compound	space group	case	method	remark	result
zinc-blende indium monophosphide	F4̄3m, no. 216	Bi on the In site, neutral defects at 1e20 cm⁻³	r²SCAN + T-matrix and Boltzmann transport	this method missed its lab check	phonon thermal conductivity at room temperature with the defect's mass mismatch but unchanged force constants 28.8 W m⁻¹ K⁻¹; phonon thermal conductivity at room temperature with defect-induced force-constant changes but no mass difference 22.7 W m⁻¹ K⁻¹
SiF₂⁺ + SH dissociation channel of isolated SiF₂(SH)⁺	-	-	ωB97M-V//ωB97X-D3(BJ)	not checked against measurements	dissociation energy D_0 4.59 eV
gaseous InHBr	-	name: bromohydridoindium	binary-encounter-Bethe (BEB) theory on Hartree-Fock orbitals with an ωB97M-V threshold	not checked against measurements	total cross section for ionization by electron impact at 70 eV 8.75 Å²; total cross section for ionization by electron impact at 100 eV 8.26 Å²; total cross section for ionization by electron impact at 200 eV 6.42 Å²; total cross section for ionization by electron impact at 500 eV 3.79 Å²; total cross section for ionization by electron impact at 1000 eV 2.32 Å²
transition state for the gas-phase silylation reaction RhCl(CO)₂ + SiH₄ → Rh(SiH₃)(CO)₂ + HCl	-	on the singlet surface	ωB97X-D3(BJ)	-	absolute frequency of the imaginary mode 340 1/cm; length of the additional Rh-H bond between the two reactants 1.83 Å; MBO(Rh–H) for the additional bond between reactants 1 and 2 0.19; length of the additional C-Si bond between the two reactants 2.74 Å; MBO(C–Si) for the additional bond between reactants 1 and 2 0.18; sum of Hirshfeld charges on the atoms of the first reactant 0.03 e
gaseous GeCpMe3	-	name: (cyclopentadienyl)trimethylgermane	B2GP-PLYP-D3(BJ)//ωB97X-D3(BJ)	not checked against measurements	vertical IE 8.07 eV; adiabatic IP 7.64 eV
gaseous SiH(NH2)	-	name: amidohydridosilicon	ωB97M-V//ωB97X-D3(BJ)	-	spin multiplicity of the ground state 1
HfZrO4	Pc	C on O's site next to a vacancy of O, polar orthorhombic phase, Hf and Zr in alternate (001) planes, charge +3, spin 1/2, on the O site with 1 Hf and 2 Zr at a mean 2.11 Å and the O site with 2 Hf and 1 Zr at a mean 2.11 Å, about C1 symmetry, nucleus: O with 2 Hf at 2.13 to 2.28 Å and 2 Zr at 2.16 to 2.22 Å, 2.69 Å from the atom with the most spin	r²SCAN on HSE06 geometries	in a test radical the isotropic part was over 25% off the all-electron value	Fermi contact hyperfine coupling a_iso of ¹⁷O -8.92 MHz; oxygen-17 anisotropic hyperfine constant b, defined by A∥ = a + 2b -5.89 MHz
reaction MoH2(cyclo[CCHCHCHCH])(Cp)* → MoH2(Cp)* + cyclo[CCHCHCHCH]* on Mo(111)	-	-	rev-vdW-DF2	this method puts whole depositions too far uphill	reaction energy with each species adsorbed separately -0.23 eV
monoclinic hafnium(IV) oxide	P2₁/c, no. 14	pair made of Ti on the Hf site and an O-site vacancy, charge +1, spin 1/2, on the O site with 3 Hf at a mean 2.08 Å, about C1 symmetry, nucleus: O with 1 Ti at 1.96 Å and 2 Hf at 2.09 to 2.15 Å, 1.96 Å from the atom with the most spin	r²SCAN on HSE06 geometries	in a test radical the isotropic part was over 25% off the all-electron value	Fermi contact hyperfine coupling a_iso of ¹⁷O 5.11 MHz; oxygen-17 anisotropic hyperfine constant b, defined by A∥ = a + 2b -1.89 MHz
the reaction SiCl2OH* → SiClOH* + Cl* on Si-terminated tetragonal WSi2(112)	-	-	rev-vdW-DF2	not checked against measurements	reaction energy with each species adsorbed separately -0.27 eV
the gas-phase dissociative ionization e⁻ + RhCp(CO)2 → RhCp(CO)⁺ + CO + 2 e⁻	-	-	r²SCAN-D4//ωB97X-D3(BJ)	not checked against measurements	thermodynamic threshold energy at 0 K 9.43 eV
4H-SiC	P63mc	B on C's site next to O on C's site, 4H polytype, charge 0, spin 1/2, on the hexagonal site of C and the quasi-cubic site of C, about Cs symmetry, nucleus: B with 4 Si at 1.89 to 1.96 Å, part of the defect, 3.16 Å from the atom with the most spin	DD-PBE0 on HSE06 geometries	-	a_iso(¹¹B) -1.32 MHz; b(¹¹B) (A∥ = a + 2b) 0.67 MHz; e²qQ/h for ¹¹B 0.47 MHz; local spin population from Voronoi analysis 0.005 electrons